Calculated properties

pristine C54 TiSi2(001), C atom (bonded to H and C, and to Si and Ti of the surface; one of 2 alike) of intact adsorbed C2H2, areal coverage of 0.64 per square nanometer / r2SCAN ΔSCF on r2SCAN+rVV10 geometries (remark: its lab check passed, but had no case like this; the thin slab distorts; the surface is metastable, as it has a lower form) / C 1s core-level binding energy relative to EF (calibrated against one experimental peak) 283.04 eV
Sb_2 adsorbed on pristine β-Si3N4(0001), lowest-energy 3D or upright configuration / r2SCAN+rVV10 (remark: the surface is metastable, as it has a lower form) / minimum Sb–Sb distance within the cluster 2.50 Å / shortest bond length to surface N 2.27 Å / cluster charge by Bader (QTAIM) partitioning 0.21 e / Hirshfeld-partitioned net spin moment on the supported cluster 0.0 Bohr magnetons / metal–support adhesion energy of the whole cluster, with the free cluster held in its adsorbed shape (positive if bound) 1.46 eV
SiH3CH3 adsorbed on Si-terminated PtSi(011) (axes b < a < c) precovered with 15.8 Si per nm², 1.58 nm² cell / optB88-vdW//rev-vdW-DF2 (remark: the same calculation in rev-vdW-DF2 missed its lab check on clean surfaces; the search may have missed a lower arrangement of the layer) / surface binding energy of the adsorbate, Eb (negative if bound) -0.42 eV / change in adsorbate binding energy from the clean surface (positive = weakened, negative = strengthened) -0.04 eV
the reaction Ru(cymene)(tmm)* + O* → Ru(cyclo[C(C(CH3)2)CHCHC(CH3)CHCH])(tmm)* + OH* on Ru(0001) precovered with 5.0 O per nm², 1.59 nm² cell, cymene: p-cymene, tmm: trimethylenemethane / harmonic transition-state theory on rev-vdW-DF2 (remark: this method missed its lab check on clean surfaces' barriers; may be too fast, as any rise to the separated fragments isn't counted) / log10 of the forward rate constant in site⁻¹ s⁻¹ at 200 °C and unit coverages -0.3 / log10 of the forward rate constant in site⁻¹ s⁻¹ at 300 °C and unit coverages 2.3 / log10 of the forward rate constant in site⁻¹ s⁻¹ at 400 °C and unit coverages 4.2
interstitial Si near the interface of SiO2 on Si(001) (model 3), 2.3 Å from interface 1 on the a-SiO2 side, q = +2: 2 O + 2 Si neighbours, q = -2: 3 Si neighbours / HSE06 hybrid DFT (remark: one site in one model; the defect moves or rebonds away from this site; its depth differs with its charge; this method missed its lab check) / A_iso(29Si) of the atom with the highest spin population, q = +1 -332.0 MHz
Ni2Al3(10-11) surface reaction Al(CH2CHCH2)(N(CH3)2) → Al(CH2CHCH2) + N(CH3)2 (Al termination, all species adsorbed) / r2SCAN+rVV10//rev-vdW-DF2 (remark: the same calculation in rev-vdW-DF2 missed its lab check) / forward activation barrier from the adsorbed reactant 0.86 eV
bare Au(111), ordered monolayer of the alkyne C8H6 (R-C≡CH → RCC* + ½ H2, R = phenyl), 4.58 molecules per nm², 2 per cell / r2SCAN+rVV10 on rev-vdW-DF2 geometries (remark: not checked against measurements; without the herringbone reconstruction) / per-molecule reaction energy ΔEr (from the uncoated surface and gaseous reactant, ΔEr < 0 favorable) -0.34 eV / work function of the surface without the monolayer 5.29 eV
Ga–Sb bond cleavage in GaCl2(H2O)-SbH2 (a cluster model of GaSb) by HCl in aqueous solution, pathway with the new ligand coordinating to the metal first, 3 additional explicit waters, preformed etchant complex at 1 mol/L / PBE0-D3(BJ)/SMD//B3LYP-D4 (remark: this method missed its lab check; the vibrations don't confirm a saddle; includes the metal's uptake of water; the metal may hold too few waters) / G(TS3, Ga-Sb breaking) − ΣG(isolated reactants) at 25 °C 48.4 kJ mol⁻¹